Computed values

Task: estimate the r²SCAN result for Gd3Ni8Al [P63/mmc].
Answer: Al 3p orbital occupancy per atom 2.3 and Al 3p-band center vs. E$_{F}$ (occupied states) -3.02 eV